Computed values

## amorphous multicomponent oxide with In, Ga and Zn cations in a mole ratio of 1:1:2, Ga atom (bonded to 4 O; 3.97 Å from the defect) at an O vacancy (charge +2; the missing O was bonded to 2 In and 2 Zn; nearest metals Zn at 1.7 Å, In at 2.6 Å, Ga at 3.0 Å, Zn at 3.1 Å and Zn at 3.2 Å)
r2SCAN results
remark: not checked against measurements; a learned potential made the glass; includes a lasting rearrangement of the glass; without the cell's charged background, about 0.2 eV higher per unit of positive charge; with the core hole its sign may differ
initial-state Ga 1s core-level binding energy shift relative to the Ga average in the defect-free film: 0.19 eV
initial-state ΔBE(Ga 1s) vs. the same atom without the defect: 0.09 eV

## the reaction Ta(N(CH3)2)3(NH)* → Ta(N(CH3)2)3* + NH* on N-terminated ε-TaN(10-11)
harmonic transition-state theory on optB88-vdW//rev-vdW-DF2 results
remark: the same calculation in rev-vdW-DF2 missed its lab check on barriers; the saddle has no imaginary mode on a rigid slab
base-10 logarithm of the forward reaction rate constant in s⁻¹ at 200 °C: 0.9
base-10 logarithm of the forward reaction rate constant in s⁻¹ at 300 °C: 2.9
base-10 logarithm of the forward reaction rate constant in s⁻¹ at 400 °C: 4.3
log10 of the reverse rate constant in s⁻¹ at 300 °C, per site at unit coverages: 2.6